Computed values

## Sn2Te2Se [Cmc21]
WC results
N(E) within ~0.2 eV of E_F: 0.524 states/eV per atom

## Ag4SnTe4 [I-42m]
vdW-DF-C09 results
N(E) within ~0.2 eV of E_F: 0.521 states/eV per atom

## Hg3WN4 [I-42m], +2% uniaxial strain along [001]
vdW-DF3-opt2 results
N(E) within ~0.2 eV of E_F: 0.174 states/eV per atom

## TaTi2SiC4 [P3m1]
vdW-DF3-opt2 results
N(E) within ~0.2 eV of E_F: 0.295 states/eV per atom

## TaW2Pt [Fm-3m]
PBEsol+SOC results
N(E) within ~0.2 eV of E_F: 1.338 states/eV per atom

## Sc4RuIr [I422], at 4 GPa
GGA-PBEsol results
N(E) within ~0.2 eV of E_F: 0.988 states/eV per atom
G_Hill: 34.22 GPa
isotropic Young's modulus in the Voigt–Reuss–Hill (VRH) scheme: 93.94 GPa
elastic tensor component C11: 180.2 GPa
elastic tensor component C12: 112.6 GPa
elastic tensor component C13: 75.69 GPa

## MnCrP2 [P6_3/mmc], on the lattice of MnWP2
r²SCAN results
N(E) within ~0.2 eV of E_F: 0.722 states/eV per atom
spin polarisation in the vicinity of the Fermi level: -5.93 %
highest spin moment of any atom: 3.359 μB

## Nb3Si2 [P4/mbm]
WC results
N(E) within ~0.2 eV of E_F: 0.698 states/eV per atom

## GaB4AsSb4 [Cm], -3.6% biaxial strain in the (001) plane
optB88-vdW results
N(E) within ~0.2 eV of E_F: 0.084 states/eV per atom

## Zr4AgIn3 [P4/mmm]
r²SCAN results
N(E) within ~0.2 eV of E_F: 0.635 states/eV per atom
G_Hill: 48.52 GPa
isotropic Young's modulus in the Voigt–Reuss–Hill (VRH) scheme: 125.8 GPa
elastic tensor component C11: 153.7 GPa
elastic tensor component C12: 70.06 GPa
elastic tensor component C13: 83.56 GPa

## Ca2Pt2In [C2/c], +1.5% biaxial strain in the (100) plane, other dimensions held
r²SCAN results
N(E) within ~0.2 eV of E_F: 0.331 states/eV per atom
energy relative to the unstrained structure: 5.317 meV atom⁻¹
avg. in-plane stress (+ = tension): 2.409 GPa

## L10 AuCu [P4/mmm]
HLE17 results
N(E) within ~0.2 eV of E_F: 0.258 states/eV per atom
average Fermi velocity: 13.46 10⁵ m/s